Calculated properties

1. KBa2HfTe5 in Cmcm: r2SCAN+rVV10 B0 28 GPa
2. Zr3TaC4 in Pm-3m: DFT-r2SCAN B0 257 GPa